Computed values

## monoclinic MoW3Si8 in C2/m, external pressure of 4 GPa
DFT-PBE results
cell volume per atom: 13 Å³/atom

## NaLiTaNbO6 in R3
SCAN results
heat of formation: -2.8 eV per atom

## orthorhombic SiO2 in Pna21
BKS (force field) results
remark: doubtful: it relaxed to a cell whose proportions differ from the given one's by over 8%
wavenumber of the lowest-lying optical phonon at the Brillouin zone centre (negative if imaginary): -56.79 cm⁻¹

## rhombohedral BiSb3Se3Te3 in R3m, biaxially strained by +2.4% in the (001) plane, cell otherwise fixed
DFT-HSE06 results
calculated smallest direct gap: 0.332 eV

## cubic TmMg3 in Pm-3m
PBE+U results
calculated bandgap: 0.0 eV

## rhombohedral GaInPSb in R3m, +1.5% strain applied along the [11-20] axis
DFT-PBE results
calculated bandgap: 0.0 eV

## monoclinic AlCd2Pd in Pm
MACE-MPA-0 (machine-learned potential) results
G_Hill: 20.50 GPa
Young's modulus E in the Hill approximation: 54.77 GPa
Poisson's ratio (Voigt–Reuss–Hill average): 0.336
polycrystalline P-wave velocity: 3.284 km s⁻¹
speed of sound (shear waves, polycrystal): 1.633 km s⁻¹
Debye temperature derived from elastic moduli: 203.2 K

## Pd3Bi2AlBr2 in I-4m2, on the lattice of Pd3Bi2AlI2
DFT (LDA) results
N(E) within ~0.2 eV of EF: 0.341 states/eV per atom

## hexagonal AlV2C in P63/mmc, using the Ti2AlC cell parameters
DFT-PBEsol results
average nearest-neighbor distance: 2.273 Å
average V-site bond length (3 nearest neighbors): 2.059 Å

## Li2TaNbO6 in R-3, -2.4% uniaxial strain along [0001]
DFT-PBEsol results
energy difference ΔE with respect to the unstrained lattice: 4.261 meV atom⁻¹
uniaxial tensile stress (negative in compression): -5.113 GPa

## trigonal Ga3InTe2Se2 in P3m1
PET-OMat-S+D3(BJ) (machine-learned potential) results
wavenumber of the lowest-lying optical phonon at the Brillouin zone centre (negative if imaginary): 21.28 cm⁻¹

## MgBa2TeO6 in Fm-3m
DFT-r2SCAN results
bulk modulus: 126 GPa

## tetragonal SnSi3 in P-4m2
DFT (LDA) results
G_Hill: 47.74 GPa
Young's modulus E in the Hill approximation: 119.1 GPa
C11: 148.9 GPa
C12: 31.40 GPa
C13: 54.65 GPa
C33: 126.3 GPa

## cubic CdZn in Fd-3m
PET-OMat-S (machine-learned potential) results
wavenumber of the lowest-lying optical phonon at the Brillouin zone centre (negative if imaginary): 66.57 cm⁻¹

## Nb4SSe7 in P3m1
PBE+D3(BJ) results
heat of formation: -0.9 eV per atom

## hexagonal CoTiGe in P-62m, +1.6% (0001) biaxial strain
DFT-PBEsol results
N(E) within ~0.2 eV of EF: 0.828 states/eV per atom
degree of spin polarisation around EF: 13.36 %
max. atomic spin moment ms: 0.362 μ_B
energy difference ΔE with respect to the unstrained lattice: 3.733 meV atom⁻¹
average in-plane stress (tensile positive): 2.842 GPa